DFT results

According to DFT-PBEsol, a neutral Ge vacancy defect (Vac_Ge) (next to 2 Ge and 2 Si) in GeSi2 (Fmmm, #69) (60-atom host supercell, Si-rich regime) has a formation energy of 2.85 eV. At the r2SCAN+rVV10 level, a neutral Hf vacancy defect (Vac_Hf) (site 2 of 2) in Hf3Co2Ni2Si5 (Pmm2, #25) (24 atoms per supercell, pure elements as reference) (remark: doubtful: it includes the strain energy of another functional's geometry) shows a formation energy of 3.18 eV. At the r2SCAN+SOC level, neutral antisite Au on the Si sublattice (Au_Si) (3-fold site) in Y2Au2Si3 (P2_1/m, #11) (28 atoms per supercell, pure elements as reference) (remark: doubtful: it includes the strain energy of another functional's geometry) shows a formation energy of -0.60 eV. At the DFT-HSE06 level, neutral antisite Ca on the Cu sublattice (Ca_Cu) in ordered Sr0.5Ca0.5CuP (P-3m1, #164) (24 atoms per supercell, pure elements as reference) (remark: doubtful: it includes the strain energy of another functional's geometry) shows a formation energy of 2.20 eV. According to DFT (LDA), neutral antisite Co on the Ti sublattice (Co_Ti) in TiCrCo2 (P4/mmm, #123) (32 atoms per supercell, pure elements as reference) (remark: doubtful: it includes the strain energy of another functional's geometry) has a formation energy of 2.15 eV. At the MS-B86bl level, a neutral O vacancy (5-fold site) in Ca6InO8 (Fm-3m) (30-atom cell, from the pure elements) (remark: doubtful: it includes the strain energy of another functional's geometry) shows a formation energy of 0.71 eV. At the DFT-PBEsol level, neutral antisite K on the Rb sublattice in RbKTl2Cl4 (P2/m) (32-atom cell, from the pure elements) shows a formation energy of -0.03 eV. According to DFT-r2SCAN, a neutral Au vacancy defect (Vac_Au) (site 1 of 2) in ordered Zr1.5Ti1.5Au (Pmm2, #25) (32 atoms per supercell, pure elements as reference) has a formation energy of 4.39 eV. At the AM05 level, neutral interstitial H (H_i) in ZnNbF6 (P312, #149) (24 atoms per supercell, pure elements as reference) (remark: doubtful: it includes the strain energy of another functional's geometry) shows a formation energy of 0.60 eV. According to DFT-PBEsol, a neutral N vacancy defect (Vac_N) in TaMo2CN2 (P-6m2, #187) (24 atoms per supercell, pure elements as reference) has a formation energy of 3.64 eV. According to r2SCAN+SOC, a neutral Au vacancy defect (Vac_Au) (site 2 of 2) in MgAu6Ag (P-6m2, #187) (24 atoms per supercell, pure elements as reference) (remark: doubtful: it includes the strain energy of another functional's geometry) has a formation energy of 0.63 eV. At the PET-MAD-S 1.6 (machine-learned potential) level, a neutral Ga vacancy in In3GaAs3Sb (R3m) (32-atom cell, from the pure elements) shows a formation energy of 2.94 eV.